Simulation summary

Cu(dmap) adsorbed on Al/Cu-terminated θ-CuAl2(101), dmap: 1-dimethylamino-2-propoxide
functional: rev-vdW-DF2
nearest-neighbour Cu_ads–Al_surf distance: 2.45 Å
minimum Cu(ads)-Cu(surf) bond distance: 2.54 Å
nearest-neighbour O_ads–Al_surf distance: 1.78 Å
nearest-neighbour O_ads–Cu_surf distance: 2.13 Å
longest carbon-carbon bond length in the adsorbate: 1.53 Å
C–O bond length in the adsorbate: 1.42 Å